Simulation summary

SevenNet-l3i5 (machine-learned potential) predicts that ScInOSe$_{2}$ [P4/nmm, tetragonal] has an enthalpy of formation of -1.6 eV/atom. DFT-r2SCAN gives ordered CdGeP$_{1.5}$As$_{0.5}$ [C2, monoclinic] an enthalpy of formation of -0.2 eV/atom. SOGGA predicts that ordered Cd$_{0.5}$Hg$_{0.5}$S$_{0.5}$Te$_{0.5}$ [Pmm2, orthorhombic] has an enthalpy of formation of -0.3 eV/atom. DFT-r2SCAN gives YNbS$_{4}$ [I4$_{1}$/a, tetragonal] an enthalpy of formation of -1.5 eV/atom. DFT-PBEsol predicts that Sr$_{3}$Lu$_{2}$O$_{5}$Te [P4/mmm, tetragonal] has an enthalpy of formation of -2.9 eV/atom. DFT-PBEsol gives Mo2RuAg [P4mm] an enthalpy of formation of 0.4 eV/atom. optB86b-vdW gives Ca$_{2}$O$_{2}$Cl$_{3}$ [C2/m, monoclinic] (remark: doubtful: it includes the strain energy of another functional's geometry) an enthalpy of formation of -2.1 eV/atom. rMS-RPBEl gives In$_{3}$Al$_{3}$Sb$_{2}$As$_{4}$ [P3m1, trigonal] an enthalpy of formation of -0.3 eV/atom. MS2 gives BePb$_{2}$SSe$_{2}$ [P$\bar{3}$m1, trigonal] (remark: doubtful: it includes the strain energy of another functional's geometry) an enthalpy of formation of -0.4 eV/atom. optB88-vdW gives HfTe [I41md] an enthalpy of formation of -0.7 eV/atom. PBEsol+D3(BJ) predicts that GaPSe$_{4}$ [P$\bar{4}$2c, tetragonal] (remark: doubtful: it relaxed to a cell whose proportions differ from the given one's by over 8%) has an enthalpy of formation of -0.2 eV/atom. PET-OMat-S (machine-learned potential) gives MgMoAu$_{2}$ [P4/mmm, tetragonal] an enthalpy of formation of -0.1 eV/atom. DFT-PBEsol gives NaAsCO [R$\bar{3}$, rhombohedral] an enthalpy of formation of 0.0 eV/atom. DFT-r2SCAN gives yttrium diboride [I4/mmm, tetragonal] an enthalpy of formation of 0.3 eV/atom. optB86b-vdW gives Y2Ni6B [Fm-3m] (remark: doubtful: it includes the strain energy of another functional's geometry) an enthalpy of formation of -0.4 eV/atom. DFT-r2SCAN predicts that post-perovskite calcium tin oxide has an enthalpy of formation of -2.5 eV/atom.